PBEsol on HSE06 geometries gives Li on Ga's site next to Zn on Ga's site in β-Ga2O3 (C2/m) (charge 0, spin 1/2, on the Ga site with 4 O at a mean 1.84 Å and the Ga site with 4 O at a mean 1.84 Å, about C1 symmetry, nucleus: Ga with 4 O at 1.82 to 1.87 Å, 1.87 Å from the atom with the most spin) a nuclear quadrupole coupling constant (NQCC) of gallium-69 of -16.0 MHz and a ∫(ρ↑ − ρ↓) dV over the atom's Voronoi cell of -0.003 electrons.
HSE06 predicts that the manganese-fluorine pair (Mn_Ga–Fᵢ) in gallium mononitride (charge 0, spin 3/2, about Cs symmetry, nucleus: Ga with 4 N at 1.94 to 1.98 Å, 3.22 Å from the atom with the most spin) has a nuclear quadrupole coupling constant (NQCC) of gallium-69 of 8.58 MHz, a η_EFG of 0.20, a ∫(ρ↑ − ρ↓) dV over the atom's Voronoi cell of 0.009 electrons, a s-orbital spin population in the atom's PAW sphere of 0.004 electrons and a l = 1 component of the spin population in the atom's PAW sphere of 0.007 electrons.
PBEsol on HSE06 geometries predicts that the nitrogen-nitrogen pair (N_O–N_O) in indium gallium zinc oxide (P2/m) (Ga and Zn ordered in rows, charge +1, spin 1/2, on the O site with 2 Ga and 2 Zn at a mean 1.99 Å and the O site with 2 Ga and 2 Zn at a mean 1.99 Å, about C2h symmetry, nucleus: Ga with 5 O at 1.88 to 2.16 Å, 3.55 Å from the atom with the most spin, mean of 4 alike) (remark: the sign means little, as η is near 1) has a nuclear quadrupole coupling constant (NQCC) of gallium-69 of -7.85 MHz.